Simulation summary

a-Ta0.87Hf0.07Ti0.06O2.435 by r2SCAN+rVV10 (remark: a learned potential made the glass) -> density 7.476 g/cm³, Young's modulus 101.439 GPa, mean coordination of the cations 5.659, mean bond length 1.963 Å, formation energy -3.078 eV/atom
Fe0.71W0.05B0.24 metallic glass by r2SCAN meta-GGA (remark: a learned potential made the glass) -> density 8.130 g/cm³, mean coordination 12.13, mean bond length 2.470 Å, formation energy 0.030 eV/atom
amorphous Hf56Zr20La19Y5 oxide by r2SCAN+rVV10 (remark: a learned potential made the glass) -> density 7.84 g/cm³
a-Sn0.14Ge0.17Se0.69 by r2SCAN+rVV10 (remark: a learned potential made the glass) -> density 4.52 g/cm³